First-principles data

Crystal; System; Functional; Remark; Calculated centroid of the majority-spin In s-derived in-gap level, measured from the valence band maximum [eV]; Calculated bottom of the majority-spin In s level in the gap above the valence band edge [eV]; Calculated upper edge of the majority-spin In s in-gap level relative to the VBM [eV]; Fractional occupation of the majority-spin In s level within the gap [%]; Percentage of the majority-spin In s in-gap level residing on the In atom [%]
cubic ZnS (F-43m) with In on 1.56% of the Zn sites (4.0×10²⁰ cm⁻³); periodic array of neutral dopants, at the undoped r2SCAN lattice, no spin-orbit coupling; r2SCAN; "not checked against measurements; its carriers are neither clearly free nor bound"; 2.58; 2.36; 2.63; 96; 43
CdTe (F-43m) with In on 6.25% of the Cd sites (9.0×10²⁰ cm⁻³); periodic array of neutral dopants, at the undoped r2SCAN+rVV10 lattice, no spin-orbit coupling; TASK on r2SCAN geometries; "not checked against measurements; its carriers are neither clearly free nor bound"; 1.81; 1.69; 1.86; 99; 27